Computed values

Calculations on indium(III) phosphide (InP) (+1% equibiaxial strain in (001)) with GFN1-xTB (tight binding) yield a strain energy of 1.270 meV per atom and a mean biaxial stress (tension positive) of 0.763 GPa.
With PET-MAD-S 1.6 (machine-learned potential), we obtain for a sheet of MoReSe3S (+2.4% uniaxial strain along a shortest lattice vector, other dimensions held) a strain energy of -7.747 meV per atom and a 2D uniaxial stress σ (positive in tension) of -0.362 N/m.
Calculations on Zr2Ni2ZnGe (space group Amm2) (+2% uniaxial strain along [010], other dimensions held) with MACE-MPA-0 (machine-learned potential) yield a strain energy of 3.995 meV per atom and a σ (uniaxial, tension positive) of 4.001 GPa.
With MACE-MPA-0 (machine-learned potential), we obtain for MoGeSi (space group I4mm) (uniaxial strain ∥ [001]: +1.5%) a strain energy of 3.407 meV per atom and a σ (uniaxial, tension positive) of 4.963 GPa.
Calculations on BiSb3SeTe5 (space group Cm) (-3% equibiaxial strain in (100)) with SevenNet-0+D3(BJ) (machine-learned potential) yield a strain energy of 9.319 meV per atom and a mean biaxial stress (tension positive) of -1.614 GPa.
With DFT (PBEsol), we obtain for ordered Si0.5Ge0.5 (space group Pmma) ((010)-plane biaxial strain: -3%, cell clamped out of plane) a strain energy of 26.13 meV per atom and a mean biaxial stress (tension positive) of -6.807 GPa.
With r2SCAN+D3(BJ), we obtain for CdCl2 (space group R-3m) (-0.75% biaxial strain in the (0001) plane) a strain energy of 0.848 meV per atom and a mean biaxial stress (tension positive) of -0.538 GPa.
Calculations on ordered SnS1.25Se0.75 (space group Cm) (-0.5% equibiaxial strain in (001)) with DFT (PBEsol) yield a strain energy of 0.387 meV per atom and a mean biaxial stress (tension positive) of -0.462 GPa.
Calculations on HfTi2VO8 (space group P2) (+1.6% equibiaxial strain in (010)) with MACE-MPA-0 (machine-learned potential) yield a strain energy of 5.865 meV per atom and a mean biaxial stress (tension positive) of 5.327 GPa.
Calculations on Ga3AlN4 (space group P-43m) (+1% uniaxial strain along [111], other dimensions held) with GFN1-xTB (tight binding) yield a strain energy of 0.743 meV per atom and a σ (uniaxial, tension positive) of 1.861 GPa.
With Stillinger-Weber (force field), we obtain for Zn2SSe (space group P3m1) (+0.75% biaxial strain in the (0001) plane) a strain energy of 1.001 meV per atom and a mean biaxial stress (tension positive) of 1.008 GPa.
With DFT (PBE), we obtain for HfSnO4 (space group P2/c) ((010)-plane biaxial strain: -3.6%, cell clamped out of plane) a strain energy of 42.76 meV per atom and a mean biaxial stress (tension positive) of -13.96 GPa.